Compound  System  Functional  Remark  Arrhenius activation energy of the reaction from the adsorbed state (250 °C) [eV]  Log10 of the rate constant of the reaction from the adsorbed state in s⁻¹ (250 °C)  Log10 of the reverse rate constant in s⁻¹ (250 °C)  Arrhenius activation energy of desorption of the gaseous product (250 °C) [eV]  Log10 of the rate constant of desorption of the gaseous product in s⁻¹ (250 °C)  Log10 of the reaction probability per collision (250 °C)
a-SiO2 with a surface OH coverage of 4.1 per nm²  reaction C10H23Si* + H2O → C10H24OSi + H* at a full inhibitor layer of (dimethylamino)dimethyl(octyl)silane (bound by SiMe2(nOct)(NMe2) + H* → SiC10H23* + C2H7N; 2.8 per nm²), 1.45 nm² cell, gas at 10 Pa  transition-state theory on optB88-vdW//r2SCAN+rVV10  r2SCAN+rVV10 missed its lab check on layers' densities and losses; one patch of a glass that a learned potential made; the reference surface relaxed to a lower form; the slab has a lower form  1.07  -0.4  1.9  1.71  3.0  -12.5